Calculated properties

Crystal; Case; Method; Remark; Transition level above valence band (+3/+1) [eV]
zinc oxide; pair made of a Sn-on-Zn substitution and the H interstitial (Sn_Zn–H_i); PBE0; Sn_Zn–H_i(+3) is lower with its parts further apart; 1.83